Calculated properties

1. nitrided SiO2/Si(001), Si dangling bond (backed by three Si) with added F (charge 0; 0.6 Å into the Si from the interface; nearest its centre are F at 0.8 Å, Si at 0.8 Å and Si at 2.7 Å) in a stack: PBEsol on HSE06 geometries (remark: atoms' shifts narrowly missed their lab check; one small model of the interface) defect-induced initial-state Si 2p core-level shift for one atom 4.1 Å from the defect center 0.03 eV, initial-state ΔBE(Si 2p) due to the defect (single atom, lower ΔBE of 2 site types 4.3 Å from defect center) 0.00 eV, initial-state ΔBE(Si 2p) due to the defect (single atom, higher ΔBE of 2 site types 4.3 Å from defect center) 0.06 eV, defect-induced initial-state Si 2p core-level shift for one atom 4.4 Å from the defect center 0.01 eV